Calculated properties

A surface Hf atom (bonded to 5 O, and to Cl of the adsorbate; 0.9 Å below the adsorbate-free surface's top heavy atom; one of 2 alike) beside reacted TiCl4 (split into Cl3Ti (on Hf and O) and Cl (on Hf)) on clean (001) face of HfO2 in the monoclinic phase (coverage 0.95 per nm²) was studied in HSE06 ΔSCF on r2SCAN+rVV10 geometries (remark: its lab check passed, but had no case like this; the surface is metastable, as it has a lower form; its calibration, in a metal, may not carry over; other products may be lower; less sure for a transition metal in a compound), where its BE(Hf 4f7/2) relative to E_vac of the surface prior to adsorption (single-line experimental calibration) equals 21.96 eV.